Computed values

WSTe in P-3m1, trigonal (+2.4% (0001) biaxial strain, out-of-plane dimension fixed) was studied in r²SCAN+D3(BJ), where its energy relative to the unstrained cell equals 16.36 meV/atom and its mean in-plane stress, positive in tension equals 4.933 GPa.
In4SrBaO8 in P-31m, trigonal was studied in r2SCAN, where its volume equals 17.6 Å³/atom.
Within optB88-vdW, SnAlSe in P4/nmm is found to have a volume of 25.0 Å³/atom.
alpha-Li2O was studied in WC, where its calculated smallest direct gap equals 5.312 eV.
Within PBEsol, AlInY4 in P-6m2, hexagonal (remark: without LO-TO splitting) is found to have a highest zone-center phonon of 235 cm-1.
Within HSE06+BSE, HfSnO4 in I-4m2 is found to have a binding energy of the lowest direct exciton of 0.565 eV, an energy of the lowest bright exciton of 4.614 eV and a refractive index at 589 nm with excitons of 2.012.
Within PBEsol+DMFT, CoPdNi4 in P3m1 (+2.4% uniaxial strain along [11-20]) is found to have a largest lasting moment of a d shell in the paramagnet of 1.336 μB, a largest instantaneous moment of a d shell of 1.802 μB and a mass enhancement of the quasiparticles of 2.763.
Within HSEsol, CuPd2Pt in P4/mmm, tetragonal is found to have an elastic constant C13 of 198.8 GPa, an elastic constant C33 of 264.5 GPa, an elastic constant C44 of 93.00 GPa, a Poisson's ratio (Hill average) of 0.371, a longitudinal speed of sound in a polycrystal of 4.546 km/s and a transverse speed of sound in a polycrystal of 2.061 km/s.
MoZrSe3Te in P3m1, trigonal ([1-100], [0001] shear strain component = +3%) was studied in HSE06, where its calculated band gap equals 0.00 eV.
Within r2SCAN, SnGa4Sb2Se in I-42m, tetragonal is found to have a lattice constant a of 6.060 Å, a lattice constant c of 12.15 Å, a density of 5.360 g/cm³ and a mean distance to the nearest neighbour of 2.609 Å.
Within r2SCAN, thortveitite-type In2Si2O7 is found to have a bulk modulus of 171 GPa.
Within BEEF-vdW, AgAuNi2 in Fm-3m, cubic is found to have a lowest optical phonon at the zone centre (negative if imaginary) of 122.8 cm⁻¹.
Within PBEsol, In5PAs2Sb2 in C2/m, monoclinic is found to have a lowest optical phonon at the zone centre (negative if imaginary) of 42.74 cm⁻¹.
W2ZrS2Se4 in P-3m1, trigonal was studied in r²SCAN+rVV10, where its volume equals 21.1 Å³/atom.
Ga4InAs2Sb3 in Imm2, orthorhombic was studied in MACE-MPA-0+D3(BJ) (machine-learned potential), where its volume equals 27.4 Å³/atom.
Within PET-OMat-S (machine-learned potential), ZnNiLu2 in Fm-3m, cubic is found to have a lowest optical phonon at the zone centre (negative if imaginary) of 71.90 cm⁻¹.